Computed values

isolated Bi adatom on Hf(0001) at an A step (square microfacet)
functional: PBEsol
distance to the nearest Hf atom (at the step's foot): 3.05 Å
magnitude of its Hirshfeld spin moment (at the step's foot): 0.00 μB